First-principles data

Si-Si cleavage by OH⁻(aq) in SiGe modeled as the Si(OH)3-Si(SiH3)(GeH3)2 cluster, 3 extra explicit H2O, [etchant] = 1 M, associative pathway by ωB97M-V/SMD//B3LYP-D4 (remark: this method missed its lab check; the change with temperature is unreliable) -> activation free energy at 80 °C (largest rise from the reactants or any earlier minimum) 53.2 kJ/mol, log10 of the per-bond transition state theory rate in s⁻¹ at 80 °C in 1 M etchant 5.0
gas-phase conversion of BBr3 to BBr2OOH via protonolysis by H2O2 with release of HBr by transition-state theory with Eckart tunneling on CCSD(T)//ωB97X-D3(BJ) (remark: the same calculation in ωB97M-V missed its lab check on rates; its basis overbinds saddles with such heavy atoms, so the barrier is probably too low) -> log10 of the high-pressure-limit rate constant (cm³ molecule⁻¹ s⁻¹) at 100 °C -19.8, log10 of the high-pressure-limit rate constant (cm³ molecule⁻¹ s⁻¹) at 200 °C -18.6, log10 of the high-pressure-limit rate constant (cm³ molecule⁻¹ s⁻¹) at 300 °C -17.8, log10 of the high-pressure-limit rate constant (cm³ molecule⁻¹ s⁻¹) at 400 °C -17.1
Ir(100) + 3.4 Cl/nm² (adsorbed on the bare surface), removal of one surface atom as Ir(g), 1.18 nm² surface cell by rev-vdW-DF2//r²SCAN+rVV10 (remark: not checked against measurements; an upper bound) -> removal energy at the easiest site found, with any ligands taken from the surface 7.82 eV
the reaction CH3NN* → CH2NN* + H* on Pt(111) by rev-vdW-DF2 (remark: not checked against measurements) -> reaction energy with each species adsorbed separately 0.23 eV
In-Ga-O in the amorphous phase (In:Ga at. ratio 1:5), O atom (of those within 4 Å) whose 1s level changes most at an O vacancy (charge 0) by r²SCAN with half a core hole (remark: such values missed their lab check; a learned potential made the glass; some sites include a lasting rearrangement of the glass) -> mean O K-edge threshold shift with respect to the defect-free structure at the same site, 4 sites bonded to 2 Ga -0.97 eV, mean O K-edge threshold shift with respect to the defect-free structure at the same site, 15 sites bonded to 3 Ga -0.42 eV, average defect-induced shift in the oxygen K-edge absorption onset over the 11 sites with 1 In and 2 Ga bonded neighbours, each referenced to the same atom without the defect -0.37 eV, change in centroid energy of an atom's O K-edge absorption on introducing the defect, average of 32 sites -0.10 eV, O K-edge XAS center-of-mass shift relative to the same atom with no defect (bottom of the range over 32 sites) -0.70 eV, O K-edge absorption centroid shift relative to the same atom without the defect, maximum over 32 sites 0.50 eV
Ta2N in P-31m, P interstitial (P_i), P kicks out one N and occupies its site, P2 partial pressure of 1 bar, neglecting compound formation by r²SCAN+rVV10 on rescaled r²SCAN geometries (remark: not checked against measurements; the lowest interstitial has a host atom off its site, which may take a high barrier to reach; in the undisturbed crystal it would dissolve less, bind to vacancies more strongly and perhaps move faster) -> log₁₀ solubility of P (P/host atomic ratio) at 100 °C -21.8, log₁₀ solubility of P (P/host atomic ratio) at 400 °C -14.4, log₁₀ solubility of P (P/host atomic ratio) at 800 °C -10.8
single V adatom on one-layer WS2 by transition-state theory on PBEsol with r²SCAN+rVV10's prefactor (remark: the same calculation in r2SCAN+rVV10 missed its lab check on barriers; a closer site of lower spin may have been missed) -> adatom hop rate per path along the easy diffusion direction at 25 °C 0.68 s⁻¹, adatom hop rate per path along the easy diffusion direction at 100 °C 300 s⁻¹, adatom hop rate per path along the easy diffusion direction at 250 °C 320000 s⁻¹, adatom hop rate per path along the easy diffusion direction at 400 °C 1.5e+07 s⁻¹
In-Ga-O in the amorphous phase (In:Ga at. ratio 1:2), Ga atom (bonded to 4 O; 2.43 Å from the defect) at interstitial H (charge -1; as a hydroxyl; nearest metals Ga at 2.4 Å, Ga at 2.5 Å, Ga at 2.7 Å, Ga at 2.8 Å and In at 3.2 Å) by r2SCAN meta-GGA (remark: such values missed their lab check; a learned potential made the glass; it may ionize in a larger cell; metals trap two of the electrons, and in HSE06 such forms are almost never as stable as charge +1) -> ⁷¹Ga quadrupole coupling constant (C_Q) 19.5 MHz, electric-field-gradient (EFG) asymmetry η 0.80
Ga-Zn-O in the amorphous phase (Ga:Zn at. ratio 2:1), Zn atom (bonded to 5 O at 1.87 to 2.40 Å), pristine, quenched model 3 by r2SCAN meta-GGA (remark: such values missed their lab check; a learned potential made the glass) -> ⁶⁷Zn quadrupolar coupling constant C_Q -27.0 MHz, electric-field-gradient (EFG) asymmetry η 0.61
CH3OH* → CH3* + OH* step on chd-precovered Ru(0001) (1.9 chd nm⁻²), 1.59 nm² cell, chd: 1,3-cyclohexadiene by optB88-vdW//rev-vdW-DF2 (remark: the same calculation in rev-vdW-DF2 missed its lab check on clean surfaces' barriers; a structure isn't fully relaxed) -> Ea from the adsorbed reactant 1.47 eV, ETS − E(separately adsorbed products) 2.24 eV, apparent activation energy relative to the gas-phase reactant 0.72 eV
gas-phase conversion of W(CH3)6 to W(CH3)5Cl via protonolysis by HCl with release of CH4 by CCSD(T)//ωB97X-D3(BJ) (remark: the same calculation in ωB97M-V missed its lab check on transition metals' reaction enthalpies) -> enthalpy change of the reaction at 298 K -153.2 kJ/mol
Hf2Si2O5N2 in non-crystalline form, reaction Si-O + NH3 → Si-NH2 + H-O of one molecule with one Si-O bond, at one 1.65 Å bond picked as typical, with the attacked Si bonded to 2 O and 2 N, and the leaving O to 1 Si and 2 Hf at angles of 85° and 133° to the bond, before the molecule comes by r²SCAN+rVV10 (remark: a learned potential made the glass) -> Bader atomic charge Q of the attacked silicon centre 3.14 e, Bader effective charge of the departing O atom -1.48 e
ordered In0.25Al0.75P in P-43m, Ge at the In position (Ge_In), atomically ordered alloy by r²SCAN with HSE06 band edges (remark: a further charge may be stable; this method missed its lab check) -> upper limit of the stable charge-state range 1 e, lowest stable charge state 0.00 e
F/4H-SiC(11-20) at 29.8 F per nm², starting from the bare surface, reaction 1/2 F2(g) → F(surface), 1.07 nm² surface cell by HSE06//r²SCAN+rVV10 (remark: r2SCAN+rVV10 missed its lab check on metals; a rebuilt layer, which a real surface needn't reach) -> average reaction energy from zero to this coverage -3.85 eV, interval-averaged reaction energy (coverage from 22.4/nm² to the current coverage) -3.24 eV
amorphous Ga-Zn oxide (Ga:Zn = 5:1), 13 non-hydroxyl O atoms (those within 4 Å of the defect) at interstitial H (charge -1; as a hydroxyl; nearest metals Ga at 2.4 Å, Ga at 2.5 Å, Ga at 2.6 Å, Ga at 2.6 Å and Ga at 2.9 Å) by r2SCAN meta-GGA (remark: not checked against measurements; a learned potential made the glass; metals trap two of the electrons; includes a lasting rearrangement of the glass; without the cell's charged background, about 0.2 eV higher per unit of positive charge) -> mean O 1s ΔBE (initial state, same atoms, defective minus defect-free) 0.07 eV
amorphous In-Ga-Zn-O (In:Ga:Zn = 1:2:1), O atom (of a hydroxyl; neighbours Zn at 2.06 Å (which has 4 O), In at 2.20 Å (6 O), In at 2.32 Å (6 O); H at 0.983 Å; 0.98 Å from the defect) at interstitial H (charge +1; as a hydroxyl; nearest metals Zn at 2.4 Å, Ga at 2.4 Å, In at 2.6 Å, In at 2.6 Å and In at 2.7 Å), broadening of 1 eV, energy axis shifted so the ZnO peak matches experiment by LAK with a full core hole on r²SCAN geometries (remark: not checked against measurements; a learned potential made the glass) -> O K-edge absorption cross section at the 1st of 2 peaks 1.37 Mb, O K-edge XANES peak height (absolute cross section, 2nd of 2 peaks) 1.13 Mb
rock-salt MgO with 2 Ga for Mg and 2 Li for Mg in 16 formula units, lowest arrangement found, stress-free, space group P4/mmm by DFT (PBEsol) (remark: not checked against measurements) -> softest optical mode frequency at Γ (32 atoms per cell, LO-TO splitting not included) 168 cm-1, frequency of the hardest optical Γ mode in the 32-atom cell with no LO-TO correction 594 cm-1
the reaction MoH2Cp2* → MoH2(Cp)* + (Cp)* on Si-terminated tetragonal MoSi2(112) precovered with 3.6 N(CH3)2 per nm², 1.65 nm² cell by r²SCAN+rVV10//rev-vdW-DF2 (remark: the same calculation in rev-vdW-DF2 missed its lab check on clean surfaces' barriers; a lower path may have been missed; DFT didn't follow the whole path) -> Ea from the adsorbed reactant 1.75 eV, apparent activation energy relative to the gas-phase reactant 1.04 eV
m-HfO2, pair made of Si at the Hf position and Si at the Hf position (Si_Hf–Si_Hf), charge +1, C1 symmetry, local vibrational mode: the 2nd highest of 2, mainly a stretch of O-Si by r2SCAN meta-GGA (remark: its lab check passed, but had no case like this) -> harmonic isotope shift for ²⁸Si → ³⁰Si at both Si atoms of the defect -8.7 cm-1, harmonic wavenumber shift Δν for ¹⁸O-for-¹⁶O substitution at one oxygen atom 1.66 Å from the defect's silicon -22.6 cm-1
uncovered Ti(0001) surface, reaction WCl5 → WCl4* + Cl* (dissociative adsorption), 1.19 nm² surface cell by r²SCAN+rVV10 (remark: may bind too weakly, as it quenches the slab's magnetism in r2SCAN+rVV10; r2SCAN+rVV10's magnetism here may be an artefact) -> ZPE shift of the initial-state adsorption energy (before reaction) 0.03 eV
wurtzite AlN in P6_3mc, pair made of Hf at the Al position and a N monovacancy (Hf_Al–V_N), charge +1, spin 1/2, about Cs symmetry, nucleus: Al with 4 N at 1.87 to 1.90 Å, 5.34 Å from the atom with the most spin, mean of 2 alike by DD-PBE0 on HSE06 geometries (remark: rough, as it's sensitive to the k-mesh; the isotropic part lacks core polarization) -> isotropic component of the aluminum-27 hyperfine interaction 10.9 MHz, b(²⁷Al) = (A∥ − A_iso)/2 1.59 MHz
C-type Y2O3, pair made of Al at the Y position and N at the O position (Al_Y–N_O), charge-state-specific ground-state geometry by DD-r²SCAN (remark: not checked against measurements) -> lowest eigenvalue of the elastic dipole tensor in charge state -1, with the Fermi level at the VBM (positive for lattice expansion) -11.8 eV, intermediate principal value of the force dipole tensor (elastic dipole, positive for dilation of the crystal) in the -1 charge state, EF at the valence band top -10.2 eV, most positive principal value of the elastic dipole tensor for charge state -1, Fermi level pinned at the VBM (positive for an expansive defect) -7.1 eV
theta-Al2O3, Si at the Al position (Si_Al), charge +1, Cs symmetry, atom: the defect's Si, with 4 O as neighbours by HSE06 at r²SCAN's lattice -> Einstein wavenumber ν̃_E in the stiffest direction with the remaining atoms held fixed 688 cm-1
Cl_i in amorphous InGaZnO4 with a low mass density of 4.75 g/cm³, at a site where it rests at charge -1 as a chloride ion, with Cl bonded to Zn at 2.25 Å, Fermi level at the conduction band minimum, against ½Cl2 by DD-PBE0 (remark: a learned potential made the glass; not checked against measurements; one site in one model) -> formation energy of the defect in the -1 charge state -2.50 eV
a 4-atom Fe cluster on monolayer 1T-HfS2, lowest form found, unreacted with the surface by rev-vdW-DF2 (remark: the same calculation in r2SCAN+rVV10 missed its lab check; rests on an intact structure that is metastable against reacting with the surface) -> binding energy relative to separate adsorbed clusters of 2 and 2 atoms (positive if bound) 0.80 eV
zinc-blende ZnS in F-43m, Al at the Zn position (Al_Zn) by r²SCAN with HSE06 band edges + a hydrogenic model with r²SCAN's band mass (remark: the host's gap may be too narrow; this method missed its lab check) -> donor level (0/+1) above Ev 3.34 eV, donor level (0/+1) below Ec 0.04 eV; vs experiment: ZnS (zinc blende, F-43m): defect level below the conduction band 0.18 eV (single crystal, for Al, donor, heavily doped, carrier density vs temperature)
hexagonal La2O3 in P-3m1, pair made of N at the O position and Y at the La position (N_O–Y_La), charge 0, spin 1/2, on the O site with 6 La at a mean 2.73 Å, about Cs symmetry, nucleus: La with 6 O at 2.36 to 2.72 Å and 1 N at 2.71 Å, 2.71 Å from the atom with the most spin, mean of 2 alike by HSE06 hybrid DFT (remark: the isotropic part lacks core polarization) -> eigenvalue of the ¹³⁹La hyperfine interaction tensor with the smallest absolute value 8.85 MHz, middle eigenvalue of the ¹³⁹La hyperfine interaction tensor (ordered by absolute value) 10.3 MHz, lanthanum-139 principal hyperfine constant Azz (largest in magnitude) 52.6 MHz
InSb (F-43m) with Bi on 6.25% of the Sb sites (9.0×10²⁰ cm⁻³), periodic array of neutral dopants, at the undoped r2SCAN+rVV10 lattice by r2SCAN meta-GGA (remark: not checked against measurements) -> average linear lattice strain if the cell were allowed to relax 0.184 %, fractional lattice constant change divided by dopant number density 2.04 Å3, theoretical strain-only band gap change ΔEg on doping -0.034 eV
HfZrO4 in Pc, Si on Hf's site next to interstitial O, polar orthorhombic phase, Hf and Zr in alternate (001) planes, charge -2, at a 3-fold site of O, C1 symmetry, local vibrational mode: the highest of 3 found about its light atoms, mainly a stretch of Si-O by HSE06 at r²SCAN's lattice (remark: its lab check passed, but had no case like this) -> harmonic frequency 870 cm-1
Ta5N6 in P6_3/mcm, H interstitial (H_i), 1 bar H2 atmosphere, in the absence of compound formation by PBEsol on rescaled r²SCAN geometries (remark: not checked against measurements; the real crystal is probably full of vacancies, unlike this ideal one) -> log₁₀ solubility of H (H/host atomic ratio) at 100 °C -15.0, log₁₀ solubility of H (H/host atomic ratio) at 400 °C -10.0, log₁₀ solubility of H (H/host atomic ratio) at 800 °C -7.8
Mo3Si in Pm-3n, Cr solute, Δμi ≤ 0 and vacancy E_f ≥ 0 as the only bounds on the rich limits, no limits from other compounds by PBEsol on r²SCAN geometries (remark: not checked against measurements) -> equilibrium interstitial diffusion activation energy Q in the Mo-rich limit, measured from its lowest-energy site 6.39 eV, equilibrium interstitial diffusion activation energy Q in the Si-rich limit, measured from its lowest-energy site 6.89 eV
amorphous In-Ga-Zn-O (In:Ga:Zn = 5:1:3), O atom (bonded to 2 In and 1 Zn at 2.00 to 2.20 Å), pristine, quenched model 6 by HSE06 on r²SCAN geometries (remark: such values missed their lab check; a learned potential made the glass) -> ¹⁷O QCC (C_Q) 3.21 MHz